DFT results

formula	system	theory	mean charge of a molecule's largest adsorbed fragment from Bader analysis [e]
Mo(110) (clean surface)	inhibitor layer of pinacolborane (bound by HBpin → BC6H12O2* + ½ H2), surface cell area 1.54 nm², 0.7 molecules nm⁻²	r²SCAN+rVV10	-0.58